Computed values

Task: estimate the HSE06 result for K2SrSnO4 (I-4, #82).
Answer: volume 21 Å³/atom

Task: estimate the r²SCAN result for SrPtSb (P-6m2, #187).
Answer: formation energy -1.1 eV/atom

Q: What does r²SCAN give for KMgBi (Pnma)?
A: The shear modulus is 18 GPa and the Young's modulus is 44 GPa.

Task: estimate the r²SCAN result for Rh2PtIn3 (Immm).
Answer: bulk modulus 168 GPa

Q: What does r2SCAN+rVV10 give for zinc phosphorus trisulfide (C2/m, #12)?
A: The density is 3.23 g/cm³, the energy above competing phases is -3 meV/atom and the cohesive energy is 3.42 eV/atom.
Measurements on it find a density of 3.24 g/cm³ (monoclinic, calculated from lattice parameters, X-ray).

Task: estimate the the study of a defect (r2SCAN, against HSE06's band edges) result for hydrogen in an interstitial position (H_{i}) in ZnBeTe2 (Pna21, #33).
Answer: defect's formation energy in mid-gap, under the growth that favours it 1.68 eV

Q: What does r²SCAN give for Ho8Ir7Si (Pm-3m)?
A: The density is 14.20 g/cm³, the energy above competing phases is 111 meV/atom and the states at Fermi level is 0.41 per eV per atom.

Q: What does r2SCAN+rVV10 give for the (100) surface plane of LiVO2(OH)2 (C2, #5)?
A: The ionization energy is 7.4 eV.

Q: What does r²SCAN give for oxygen in an interstitial position (O_{i}) in A15 Nb3Sb?
A: The change of the cell's net moment with one O atom added is 0.00 μB.

Task: estimate the r2SCAN+U result for K2CuV2O8 (P4bm, #100).
Answer: density 2.98 g/cm³ and energy above competing phases 128 meV/atom

Q: What does r²SCAN give for Pr11Bi2V6O28(AsO4)5 (C2, #5) (remark: 4f moments left out)?
A: The net magnetic moment is 0.0 μB/atom.

Q: What does HSE06+D3 give for IrSiTe3 (R-3, #148)?
A: The volume is 24 Å³/atom.